Simulation summary

According to DFT-PBEsol, the (11-20) surface plane of ordered Sn0.5Ge0.25Si0.25 (No. 160) (d_slab = 8.6 Å, hydrogen termination) has a distance between the film's outermost nuclei other than H of 6.423 Å and a shortest distance between two atoms other than H of 2.577 Å.
According to SevenNet-0 (machine-learned potential), a neutral N interstitial (N_i) in zinc germanium nitride (No. 160) (pure-element reservoirs, 28-atom supercell) has a formation energy of 2.43 eV.
According to PBE+D3(BJ), neutral Se on the S site (Se_S) in SSb2SeTe (No. 160) (pure-element reservoirs, 35-atom supercell) has a formation energy of 0.20 eV.
At the PBE+D3(BJ) level, a sheet of GeSSe (P3m1) (3 layers) shows a cleavage energy of 0.39 J/m².
According to DFT (LDA), SnGeSb2Se2Te3 (Cm) has a calculated band gap of 0.00 eV.
At the DFT-r2SCAN level, the (010) surface plane of BiSSbTe2 (No. 6) (14.7 Å thick) (remark: doubtful: it includes the strain energy of another functional's geometry) shows a surface energy of 0.28 J/m².
According to PET-MAD-S 1.6 (machine-learned potential), MoTe4Ti (No. 12) (remark: doubtful: it includes the strain energy of another functional's geometry) has a formation energy of -0.51 eV per atom.
According to DFT-PBEsol, F on the O site (F_O) in titania (No. 227) (25% F substitution) (remark: doubtful) has a net spin moment of the cell of 0.001 μB and a largest spin moment on one atom of 0.000 μB.
According to DFT (LDA), a sheet of Br4CaCd (No. 10) (3-layer slab) has an electron affinity of 4.56 eV.
According to DFT (LDA), the (100) surface plane of E-phase NiSiTi (6.1 Å thick) has a density of states within about 0.2 eV of the Fermi level of 0.798 states/eV per atom.
According to PET-MAD-S 1.6 (machine-learned potential), neutral Ta on the Nb site (Ta_Nb) in ordered Ta0.5Nb0.5C (No. 123) (pure-element reservoirs, 32-atom supercell) has a formation energy of -0.09 eV.
At the DFT-PBEsol level, the (010) surface plane of GeSiW (No. 59) (8.0 Å thick) shows a surface energy of 2.18 J/m².
As measured, Cu0.2Au0.8 (alloy) has a mean surface energy of 1.14 J/m² (1123 K). According to DFT-PBE, the (10-11) surface plane of Au4Cu (No. 166) (5.0 Å thick) has a surface energy of 0.86 J/m².
According to DFT-PBE, a neutral Zr vacancy (V_Zr) in rock salt zirconium mononitride (No. 225) (32-atom cell, Zr-rich growth conditions) has a formation energy of 2.99 eV.
At the rev-vdW-DF2 level, N on the C site (N_C) (next to 4 Si) in C2SiW (No. 156) (site fraction 1/16) shows a density of states within about 0.4 eV of the Fermi level of 0.347 states/eV per atom.
According to DFT-PBEsol, the (11-20) surface of PbAl2HfO6 (P-3m1) (7.0 Å film) (remark: doubtful: it includes the strain energy of another functional's geometry) has a surface energy of 0.59 J/m².
At the GFN1-xTB (tight binding) level, a neutral interstitial O atom (O_i) in ordered W0.25Mo0.75S1.5Se0.5 (No. 156) (supercell size: 36 atoms) (remark: doubtful: the cells may differ in a second way, such as a distortion that only some of them made, so their differences needn't come from the stated change) shows a calculated widest gap near the Fermi level of 0.303 eV and a calculated gap between filled and empty levels of 0.303 eV.
According to DFT-PBEsol, the (001) surface plane of indium bismuthide (No. 129) (14.6 Å thick) (remark: doubtful) has a density of states within about 0.2 eV of the Fermi level of 0.327 states/eV per atom.
At the DFT-PBE level, Si2TaTi (No. 71) shows a lattice constant a of 3.575 Å, a lattice constant b of 4.537 Å and a lattice constant c of 7.533 Å.
According to r2SCAN+rVV10, Al3CrS8Zn2 (No. 166) (remark: doubtful: it includes the strain energy of another functional's geometry) has a formation energy of -1.25 eV per atom.
According to DFT-PBEsol, the (001) surface of ZnTi4As4Se (I4/mmm) (10.1 Å film) has a density of states within about 0.2 eV of the Fermi level of 0.742 states/eV per atom.
In the lab, the (10-10) surface of Ru (P63/mmc) shows a work function of 4.6 eV (single crystal, (10-10) face, recommended from several methods). According to PW91, the (10-10) surface plane of ruthenium metal (11.7 Å thick) has a work function of 4.86 eV.
At the DFT-r2SCAN level, RbThCuS3 (Cmcm) shows a calculated widest gap near the Fermi level of 2.283 eV and a calculated gap between filled and empty levels of 2.283 eV.
According to DFT-HSE06, a sheet of scandium(III) telluride (No. 166) (2-layer slab) has a calculated band gap of 0.98 eV.
According to DFT-HSE06, a neutral Si vacancy (V_Si) (site 2 of 4) in C5PbSi4 (No. 160) (supercell size: 30 atoms) (remark: doubtful: the moment doesn't fit the electron count, so bands are partly filled on this k-mesh) has a calculated gap between filled and empty levels of 0.000 eV, a net spin moment of the cell of 1.5 μB and a largest spin moment on one atom of 0.385 μB.
At the DFT-PBEsol level, Cd substituting for Na in NaH (Fm-3m) (1 in 16) shows a lattice constant a of 4.785 Å, a mean distance from the doped site to its 6 nearest neighbours of 2.297 Å and a change in volume per atom of -0.365 %.
At the DFT-PBEsol level, the (11-20) surface of In3NPAs (P3m1) (4.0 Å film) shows a mean distance to the nearest neighbour of 2.293 Å, a distance between the film's outermost nuclei of 3.107 Å and a shortest distance between two atoms of 2.064 Å.
According to DFT-PBE, CoFeS6Ta9 (No. 174) (remark: doubtful) has a calculated band gap of 0.00 eV.
At the DFT-PBEsol level, the (11-20) surface of RbTiPBr2 (P-6m2) (4.2 Å film) shows a mean distance to the nearest neighbour of 2.550 Å, a distance between the film's outermost nuclei of 5.120 Å and a shortest distance between two atoms of 2.252 Å.
At the MACE-MPA-0 (machine-learned potential) level, a neutral Hf interstitial (Hf_i) in ordered PbHf0.5Ti0.5O3 (No. 99) (pure-element reservoirs, 30-atom supercell) shows a formation energy of 1.96 eV.
According to DFT-PBE, ordered Hf0.5Zr0.5 (No. 164) (remark: doubtful: it includes the strain energy of another functional's geometry) has an energy of mixing from Zr and Hf in the P6/mmm structure of -1.680 meV/atom.
At the DFT-r2SCAN level, the (010) surface of TiPdSi2 (Pmc21) (14.3 Å film) shows a surface energy of 1.39 J/m².